crystal, case, theory, remark, result
isolated neutral Os–Ir atom pair, "lowest electronic state found, relative to the separate atoms", scalar-relativistic Hartree-Fock, "not checked against measurements; lacks spin-orbit coupling, which matters here", pair interaction energy at an interatomic distance of 1.1 Å 184.7 eV; pair interaction energy at an interatomic distance of 1.2 Å 113.0 eV; pair interaction energy at an interatomic distance of 1.3 Å 68.95 eV; pair interaction energy at an interatomic distance of 1.4 Å 42.02 eV; pair interaction energy at an interatomic distance of 1.5 Å 25.71 eV; pair interaction energy at an interatomic distance of 1.6 Å 15.96 eV
an isolated pair of neutral Os and Tl atoms, "lowest electronic state found, relative to the separate atoms", scalar-relativistic LDA, "not checked against measurements; lacks spin-orbit coupling, which matters here", pair interaction energy at an interatomic distance of 1.2 Å 141.5 eV; pair interaction energy at an interatomic distance of 1.3 Å 91.52 eV; pair interaction energy at an interatomic distance of 1.4 Å 59.03 eV; pair interaction energy at an interatomic distance of 1.5 Å 37.83 eV; pair interaction energy at an interatomic distance of 1.6 Å 23.87 eV; pair interaction energy at an interatomic distance of 1.8 Å 8.296 eV
isolated neutral Hf–Tl atom pair, "lowest electronic state found, relative to the separate atoms", scalar-relativistic ωB97M-V, "not checked against measurements; lacks spin-orbit coupling, which matters here", pair interaction energy at an interatomic distance of 2 Å 4.902 eV; pair interaction energy at an interatomic distance of 2.2 Å 1.500 eV; pair interaction energy at an interatomic distance of 2.4 Å -0.076 eV; pair interaction energy at an interatomic distance of 2.6 Å -0.828 eV
isolated neutral Re–Ir atom pair, "lowest electronic state found, relative to the separate atoms", scalar-relativistic LDA, "not checked against measurements; lacks spin-orbit coupling, which matters here", pair interaction energy at an interatomic distance of 1.1 Å 172.6 eV; pair interaction energy at an interatomic distance of 1.2 Å 102.5 eV; pair interaction energy at an interatomic distance of 1.3 Å 59.35 eV; pair interaction energy at an interatomic distance of 1.4 Å 32.63 eV; pair interaction energy at an interatomic distance of 1.5 Å 16.24 eV; pair interaction energy at an interatomic distance of 1.6 Å 6.269 eV
isolated neutral Tc–Re atom pair, "lowest electronic state found, relative to the separate atoms", scalar-relativistic ωB97M-V, not checked against measurements, pair interaction energy at an interatomic distance of 0.8 Å 641.5 eV; pair interaction energy at an interatomic distance of 0.9 Å 376.3 eV; pair interaction energy at an interatomic distance of 1 Å 222.8 eV
an isolated pair of neutral Lu and Pb atoms, "lowest electronic state found, relative to the separate atoms", scalar-relativistic r2SCAN, not checked against measurements, pair interaction energy at an interatomic distance of 0.45 Å 7710.9 eV; pair interaction energy at an interatomic distance of 0.5 Å 5405.8 eV; pair interaction energy at an interatomic distance of 0.6 Å 2760.7 eV; pair interaction energy at an interatomic distance of 0.7 Å 1526.6 eV; pair interaction energy at an interatomic distance of 0.8 Å 883.2 eV; pair interaction energy at an interatomic distance of 0.9 Å 529.9 eV